Calculated properties

At the mTASK level, the neutral Sn_Si defect (site 4 of 4) in monoclinic Sn3Si4 (#12) (supercell of 42 atoms) shows an average DOS within approximately ±0.4 eV of the Fermi level of 0.004 states/eV per atom. At the DFT (LDA) level, the S_Se defect (3-fold site) in rhombohedral In3Se4 (#166) (1/16 substitution) shows an average DOS within approximately ±0.4 eV of the Fermi level of 0.182 states/eV per atom. According to HSE12s, cubic CeNi2 (#227) has an average DOS within approximately ±0.4 eV of the Fermi level of 1.103 states/eV per atom. According to DFT-PBEsol, orthorhombic Co4W2Si3Ge (#38) has an average DOS within approximately ±0.4 eV of the Fermi level of 0.748 states/eV per atom, a G_Hill of 75.43 GPa, a modulus of elasticity (Hill average) of 204.3 GPa, a maximum phonon frequency at Γ (simulation cell) of 562.4 cm-1, a mixing energy relative to Co2WSi2 and Co2WGe2 in the I4/mmm structure of 1.525 meV per atom and a ν (Hill average) of 0.354. At the TM level, the neutral V_S defect (site 3 of 4) in monoclinic NbSnPt2S8 (#12) (supercell of 24 atoms) shows an average DOS within approximately ±0.4 eV of the Fermi level of 0.324 states/eV per atom. At the MS-B86bl level, the As_Se defect (site 3 of 3) in monoclinic Ta2PdSe6 (#12) (1/30 substitution) shows an average DOS within approximately ±0.4 eV of the Fermi level of 0.215 states/eV per atom. At the DFT-r2SCAN level, the neutral V_W defect in trigonal Ta4WC2N3 (#156) (supercell of 40 atoms) shows an average DOS within approximately ±0.4 eV of the Fermi level of 0.372 states/eV per atom. At the DFT-HSE06 level, the neutral N_i defect in cubic KBaTa2O6 (#225) (supercell of 30 atoms) shows an average DOS within approximately ±0.4 eV of the Fermi level of 0.122 states/eV per atom. Measurements on MnCo2Si (Heusler, Fm-3m) find an ordered moment of 3.57 μB (for Mn). According to DFT-r2SCAN, tetragonal MnCo2Si (#123) has an average DOS within approximately ±0.4 eV of the Fermi level of 0.316 states/eV per atom, a spin polarization near EF of 88.50 % and a maximum site-projected spin moment of 3.163 Bohr magnetons. According to HSE06+D3(BJ), Sb2AsTeSe (C2/m) has an average DOS within approximately ±0.4 eV of the Fermi level of 0.090 states/eV per atom. According to DFT-HSE06, orthorhombic Ti3Co2Si3 (#63) has an average DOS within approximately ±0.4 eV of the Fermi level of 0.479 states/eV per atom. According to r2SCAN+D3(BJ), C substituting for N (next to 3 Ta and 3 Ti) in Ti3TaAl2N2 (P3m1) (1 in 8) has an average DOS within approximately ±0.4 eV of the Fermi level of 0.384 states/eV per atom. At the OFR2 level, monoclinic In3Al2N3As2 (#8) shows an average DOS within approximately ±0.4 eV of the Fermi level of 0.056 states/eV per atom. According to HISS, the Fe_Cu defect in monoclinic AgCu4 (#12) (1/24 substitution) has an average DOS within approximately ±0.4 eV of the Fermi level of 0.201 states/eV per atom, a spin polarization near EF of -2.28 %, a total spin moment per cell of 3.031 Bohr magnetons and a maximum site-projected spin moment of 3.053 Bohr magnetons. According to r2SCAN+rVV10, the neutral V_Sr defect in cubic Sr2TiAlO6 (#225) (supercell of 40 atoms) has an average DOS within approximately ±0.4 eV of the Fermi level of 0.627 states/eV per atom. At the DFT-HSE06 level, monoclinic La6Bi3SbTe2 (#12) shows an average DOS within approximately ±0.4 eV of the Fermi level of 0.311 states/eV per atom. According to r2SCAN+SOC, rutile-type iridium oxide has an average DOS within approximately ±0.4 eV of the Fermi level of 0.440 states/eV per atom. At the DFT-PBEsol level, the neutral He_i defect in orthorhombic Ta2NbMoB4 (#38) (supercell of 24 atoms) shows an average DOS within approximately ±0.4 eV of the Fermi level of 0.347 states/eV per atom. At the r2SCAN+D3(BJ)-ATM level, orthorhombic TaIr (#51) shows an average DOS within approximately ±0.4 eV of the Fermi level of 0.725 states/eV per atom. At the r2SCAN+rVV10 level, the neutral V_Ba defect (site 1 of 2) in trigonal Ba3NbFe2O9 (#164) (supercell of 30 atoms) (remark: doubtful: the average over energy may be far from the value at the Fermi level itself, and can even change the other way) shows an average DOS within approximately ±0.4 eV of the Fermi level of 0.189 states/eV per atom and a spin polarization near EF of 15.52 %. According to r2SCAN+SOC, a neutral P vacancy in Sr4SnP (P4/mmm) (24-atom cell) has an average DOS within approximately ±0.4 eV of the Fermi level of 0.461 states/eV per atom. At the DFT-r2SCAN level, a neutral Bi vacancy in La2BiO2 (I4/mmm) (25-atom cell) shows an average DOS within approximately ±0.4 eV of the Fermi level of 0.219 states/eV per atom. At the DFT-PBEsol level, the neutral Ru_Nb defect in orthorhombic NbRuFePt (#47) (supercell of 32 atoms) shows an average DOS within approximately ±0.4 eV of the Fermi level of 0.927 states/eV per atom, a spin polarization near EF of -9.93 %, a total spin moment per cell of 13.98 Bohr magnetons and a maximum site-projected spin moment of 2.027 Bohr magnetons. According to DFT (LDA), V3Ir4Al8 (Pm-3m) has an average DOS within approximately ±0.4 eV of the Fermi level of 0.652 states/eV per atom, a spin polarization near EF of 56.21 % and a maximum site-projected spin moment of 1.711 Bohr magnetons. At the DFT-HSE06 level, Sb substituting for Nb in cubic perovskite BaNbO3 (Pm-3m) (1 in 7) shows an average DOS within approximately ±0.4 eV of the Fermi level of 0.158 states/eV per atom. According to vdW-DF2, the neutral B_i defect in monoclinic Sr2Pd2Zn3 (#12) (supercell of 28 atoms) has an average DOS within approximately ±0.4 eV of the Fermi level of 0.446 states/eV per atom. According to OFR2, a neutral Si vacancy (4-fold site) in NbNiSi2 (P4/nmm) (32-atom cell) has an average DOS within approximately ±0.4 eV of the Fermi level of 0.584 states/eV per atom, a total spin moment per cell of 0.005 Bohr magnetons and a maximum site-projected spin moment of 0.001 Bohr magnetons. At the MS-B86bl level, the neutral V_Sb defect (next to 2 Ba, 3 Ga and 1 Sn) in monoclinic BaGaSnSb3 (#11) (supercell of 24 atoms) shows an average DOS within approximately ±0.4 eV of the Fermi level of 0.359 states/eV per atom. At the mBEEF level, hexagonal Pt2Si3 (#194) shows an average DOS within approximately ±0.4 eV of the Fermi level of 0.277 states/eV per atom. According to DFT-HSE06, the neutral Ba_Ga defect (11-fold site) in hexagonal BaNi4Ga6 (#187) (supercell of 33 atoms) has an average DOS within approximately ±0.4 eV of the Fermi level of 0.312 states/eV per atom. According to HSE03, a neutral La-on-Y antisite (site 4 of 5) in LaY14Zr (P4/mmm) (32-atom cell) has an average DOS within approximately ±0.4 eV of the Fermi level of 1.435 states/eV per atom. According to DFT-r2SCAN, a neutral Ta-on-Ti antisite (site 2 of 2) in Ti2Nb3Ta2C7 (Cm) (42-atom cell) has an average DOS within approximately ±0.4 eV of the Fermi level of 0.317 states/eV per atom.